First-principles data

Formula  Symmetry  Functional  Reflectivity (450 nm) [%]  Reflectivity (550 nm) [%]  Reflectivity (633 nm) [%]  Reflectivity (650 nm) [%]
ordered Hg0.5Cd0.5Po  #160  r2SCAN+rVV10  32  37  40  40